Simulation summary

| Formula | Space group | System | Functional | Volume [Å³ per atom] |
|---|---|---|---|---|
| rhombohedral O8SiSn2W | R3m, #160 | at 0.5 GPa | GGA-PBEsol | 26.4 |